Computed values

Task: estimate the ωB97M-V/SMD//B3LYP-D4 result for the Si–H bond-breaking reaction of the model silicon cluster SiH(SiH3)2-H with OH⁻ in water (1 further explicit water, etchant at 1 mol/L, associative path) (remark: this method missed its lab check; with so few waters the separated reactants lie too high, so the etchant seems too reactive).
Answer: ΔE_el(separated reactants → reactant complex) -12.1 kJ mol⁻¹, electronic energy of TS1 (Si–O bond formation) relative to the isolated reactants -16.1 kJ mol⁻¹, electronic energy of the intermediate adduct with respect to the isolated reactants -42.2 kJ mol⁻¹, electronic energy at the second saddle point (breaking Si···H bond, transfer of H) with the separated reactants taken as zero -0.3 kJ mol⁻¹ and electronic energy of the product complex relative to the isolated reactants -86.3 kJ mol⁻¹

Task: estimate the rev-vdW-DF2 result for the bond scission of adsorbed Mo(CH2CHCHCH2)3 that gives Mo(CH2CHCHCH2)2(CH2CHCCH2)* and H* on molybdenum (110).
Answer: C-H bond length in the transition state (breaking bond) 1.64 Å, ν‡ (magnitude of the imaginary frequency, fixed slab) 963 cm^-1, net Bader charge of the adsorbate at the transition state -3.03 e and change in forward activation energy on including zero-point energy -0.15 eV